formula  symmetry  case  method  volume [Å³ per atom]
zinc blende GaBi  F-43m, #216  -  revPBE  34
Al2AsN  F-43m, #216  -  PET-OMAD-S (machine-learned potential)  16
ordered Ga0.5Al0.5N  P3m1, #156  (0001) in-plane biaxial strain of -2%  SevenNet-0 (machine-learned potential)  11
Ag2Al2SeS3  C2, #5  -  MACE-MPA-0 (machine-learned potential)  23
ordered Hf0.5Ti0.5O2  P4/nbm, #125  (001) in-plane biaxial strain of -1.6%  PBEsol  10
HfZr2N3 (hafnium zirconium nitride)  I4/mmm, #139  uniaxial strain ∥ [001]: -0.8%  SevenNet-0 (machine-learned potential)  12
KCuVN2 (potassium copper vanadium nitride)  P-4m2, #115  -  SevenNet-0 (machine-learned potential)  15
SnZrS2Se2  P2/m, #10  -  PBE+D3(BJ)  24